compound  space group  case  functional  remark  result
pristine Mo(110)  -  tetrakis(dimethylamido)hafnium adsorbed on a full inhibitor layer of acetic acid (bound by AcOH → C2H3O* + O* + ½ H2; 3.9 per nm²), less one molecule per cell,, surface cell area 1.54 nm²  optB88-vdW//r2SCAN+rVV10  not checked against measurements  molecular E_ads, negative for exothermic adsorption -1.66 eV
XeF₂ adsorption on Si(100)-2×1 with a single H on each atom of every dimer  -  coverage 0.85 per nm², reacted: split into Xe (unbound) and 2 × F (on Si), 2 Xe-F bonds opened  ωB97M-V//r2SCAN+rVV10  not checked against measurements; other products may be lower  reactive adsorption energy relative to the gas-phase molecule (negative = exothermic) -7.07 eV
alpha-quartz SiO2  P3221  Mg on Si's site next to interstitial H, charge -1, atom: O with 1 H at 0.99 Å, 1 Si at 1.64 Å and 1 Mg at 2.07 Å, 1.0 Å from the defect  r²SCAN  -  ground-state q_Bader(O) -1.51 e; Bader charge difference Δq of O (defective minus pristine crystal) 0.11 e
thermal ALD of Ru on Ru(0001) from Ru(chd)(CO)3, then O3, then H2  -  doses: 10 Pa for 2 s then 100 Pa for 10 s then 100 Pa for 10 s, with 5 s purges, chd: 1,3-cyclohexadiene  a mean-field microkinetic model on r2SCAN+rVV10//rev-vdW-DF2 (worse than guessing on published processes)  this model missed its lab check; the model has no sink for the precursor's carbon, so any that stays limits growth; self-limited growth, with solid RuO2 favoured  net Ru deposition per ALD cycle at 100 °C 4.0 atoms/nm²
normal O site near the interface of an amorphous Al₂O₃ film on amorphous In₃GaZn₂O₈  -  4.2 Å into the amorphous In3GaZn2O8 from interface 2, total charge +1, reaction: O-H → H on another O, sought towards the channel's middle  r2SCAN + harmonic transition-state theory  one path at one site in one model; only H's modes are counted; no tunnelling; not checked against measurements  hydrogen-to-deuterium isotope effect on the forward reaction rate at 125 °C 3.5; hydrogen-to-deuterium isotope effect on the forward reaction rate at 400 °C 2.3
wurtzite AlN with Zn on 12.5% of the cation sites and compensating vacancies on 4.17% of the N sites  -  unstressed, disorder represented by a single Al₄₂Zn₆N₄₆ quasirandom cell  r2SCAN+rVV10  -  effective coordination number of Al 3.9; mean Al bond length 1.886 angstrom; effective coordination number of Zn 3.1; mean Zn bond length 1.960 angstrom; effective coordination number of N 4.0; mean N bond length 1.893 angstrom
reaction Pt(PF3)4(g) + SiH3N(CH3)2(g) → PtSi(s) + HN(CH3)2(g) + 4 PF3(g) + H2(g)  -  -  ωB97M(2) with measured sublimation enthalpies and rev-vdW-DF2's formation energy of the solid  the same calculation in ωB97M-V missed its lab check  ΔHr at 298 K 0.77 eV
HfSiO4 on Si(001)  -  O atom (bonded to 2 Si at 1.64 to 1.65 Å with an angle of 141°; 0.1 Å into the Si from the interface) in a stack  HSE06  one small model of the interface  ground-state O partial charge from intrinsic atomic orbitals -0.90 e
a-In–Ga–Zn–O with cation ratio In:Ga:Zn = 1:2:1  -  O atom (bonded to 1 In and 2 Ga; 3.75 Å from the defect) at an O vacancy (charge 0; the missing O was bonded to 1 In and 2 Ga; nearest metals In at 1.6 Å, Ga at 1.7 Å, Ga at 2.9 Å, In at 3.1 Å and Zn at 3.4 Å)  HSE06 on r2SCAN geometries  such values missed their lab check; a learned potential made the glass; includes a lasting rearrangement of the glass  nuclear quadrupole coupling constant C_Q of ¹⁷O 6.34 MHz
polar orthorhombic (Pca21) HfO2 with In on 12.5% of the cation sites and compensating vacancies on 3.12% of the O sites  -  stress-free, one quasi-random Hf28In4O62 cell, single domain, axis 1 the long one and 3 along the polarization as counted from fluorite  r2SCAN+rVV10  not checked against measurements  piezoelectric charge constant d33 -1.9 pm/V; piezoelectric charge constant d31 -2.6 pm/V; piezoelectric charge constant d32 -1.3 pm/V; piezoelectric charge constant d15 -1.6 pm/V; piezoelectric charge constant d24 7.0 pm/V; clamped-film piezoelectric coefficient d33,f along c -3.12 pm/V
amorphous InGaZnO₄ generated with a cooling rate of 270 K/ps  -  O atom (bonded to 2 In and 2 Zn; 3.65 Å from the defect) at interstitial H (charge +1; as a hydroxyl; nearest metals Ga at 2.5 Å, In at 2.7 Å, Zn at 3.0 Å, In at 3.2 Å and Ga at 3.6 Å)  r²SCAN  not checked against measurements; a learned potential made the glass; without the cell's charged background, about 0.2 eV higher per unit of positive charge; with the core hole its sign may differ  O 1s XPS binding energy shift (initial-state approximation) referenced to the mean of all O sites in the defect-free film 0.12 eV; O 1s binding energy shift in the initial-state approximation, relative to the same atom without the defect -0.17 eV
a-In–Ga–Zn–O with cation ratio In:Ga:Zn = 3:1:2  -  O atom (neighbours Zn at 1.98 Å (which has 4 O), In at 2.14 Å (6 O), In at 2.23 Å (6 O), In at 2.24 Å (6 O)), defect-free, melt-quenched sample 2  HSE06 ΔSCF on r2SCAN geometries  not checked against measurements; a learned potential made the glass  EB(O 1s) − ⟨EB(O 1s, defect-free film)⟩ -0.05 eV